Relaxed structures from a DFT study of an ordered monolayer of the phosphonic acid C12H11O3P (R-PO(OH)2 → RPO3H* + H*, R = biphenyl-4-yl, H* on a surface anion) on bare α-Al2O3(0001)

They can include metastable forms, forms that only their symmetry keeps from distorting, and reference structures, such as a clean host or a free molecule. Many lattices were held, and may come from another functional. Learned potentials proposed many of the starting structures, and made any amorphous part.

A slab (24 Al, 24 C, 22 H, 42 O and 2 P atoms), relaxed in rev-vdW-DF2 with the first 15 atoms held:
114
Lattice="1.7966 12.4468 0 -4.4914 1.5559 0 0 0 36" pbc="T T F"
Al -4.49 1.556 1
Al -0.897 4.668 1
Al -1.796 9.335 1
O -1.574 0.59 1.137
O -3.192 2.625 1.137
O -0.621 3.009 1.137
O -2.472 5.258 1.137
O 0.401 5.737 1.137
O -1.519 7.677 1.137
O 1.121 8.369 1.137
O -0.498 10.404 1.137
O -2.417 12.344 1.137
Al -3.592 4.149 2.002
Al 0.001 7.261 2.002
Al -0.897 11.929 2.002
Al -1.795 2.074 2.303
Al -2.694 6.743 2.298
Al 0.9 9.855 2.3
O -0.216 1.627 3.297
O -2.193 3.672 3.306
O -3.872 5.606 3.308
O -1.111 6.286 3.294
O -3.093 8.326 3.293
O -0.285 8.712 3.293
O -2.011 10.962 3.297
O 0.505 11.453 3.295
O -1.179 13.383 3.313
Al -0.008 0.01 4.186
Al -0.898 4.671 4.191
Al -1.798 9.332 4.181
Al -3.575 4.16 4.642
Al -0.004 7.255 4.624
Al -0.891 11.937 4.645
O -3.377 2.517 5.505
O -0.61 3.211 5.501
O -2.263 5.177 5.519
O 0.194 5.635 5.534
O -1.512 7.876 5.5
O -3.166 9.797 5.451
O -0.67 10.308 5.493
O -2.44 12.554 5.515
O 0.432 12.914 5.528
Al -1.802 2.083 6.439
Al -2.722 6.781 6.444
Al 0.891 9.784 6.37
Al -0.854 4.62 6.801
Al -1.758 9.342 6.808
Al -2.615 13.956 6.792
O -2.024 3.57 7.646
O -0.209 8.934 7.597
O -2.23 10.925 7.612
H -1.475 11.553 7.643
O -2.893 1.084 7.654
O -0.4 1.517 7.727
O -3.793 5.766 7.679
O -2.905 8.235 7.653
O -1.2 6.236 7.798
O 0.623 11.5 7.906
Al -3.551 4.137 8.282
Al 0.16 7.402 8.333
H -1.804 6.151 8.569
H 1.01 10.895 8.584
Al -1.638 0.729 8.901
O -3.579 3.871 10.051
O -0.1 7.428 10.066
O 1.404 12.565 10.1
O -2.375 1.644 10.262
P -3.651 2.418 10.627
O 1.174 9.512 10.779
H -2.456 10.505 10.823
P -0.126 8.651 11.05
O -1.328 9.526 10.951
H -3.535 7.64 11.976
C -3.721 2.475 12.408
H 1.314 11.604 12.479
H -2.459 4.221 12.652
C 0.012 7.898 12.677
C 0.597 6.636 12.848
C -2.618 13.895 13.065
C -2.995 3.412 13.157
H -0.942 9.562 13.676
C -0.441 8.598 13.805
C 0.751 6.099 14.123
H -3.235 6.692 14.235
C -2.951 3.307 14.545
C -2.562 13.794 14.451
H 1.42 11.405 14.94
H -2.388 4.051 15.116
C -0.291 8.055 15.078
C -3.619 2.265 15.218
C 0.325 6.803 15.265
H -0.689 8.596 15.941
H 0.449 4.177 16.01
C 0.553 6.254 16.62
C -3.529 2.117 16.689
H -1.562 3.012 16.848
C 0.618 4.866 16.842
H 0.804 12.097 16.912
C -2.396 2.562 17.392
C 1.718 12.41 17.423
H 0.734 8.19 17.574
C 0.754 7.107 17.72
C -3.611 5.908 18.111
H -3.555 4.827 18.255
C -2.306 2.419 18.775
C -2.679 13.811 18.805
C -3.477 8.15 18.99
C -3.408 6.77 19.191
H -1.412 2.773 19.294
H 0.983 11.802 19.353
C -3.342 1.814 19.488
H -3.312 8.834 19.825
H -3.19 6.366 20.183
H -3.269 1.695 20.572
